At the HSE06 level, PbSnTa4Ti2 in C2 (remark: doubtful: it includes the strain energy of another functional's geometry) shows a mixing energy relative to Ti6SnPb and Ta6SnPb in the F4132 structure of 14.09 meV atom⁻¹.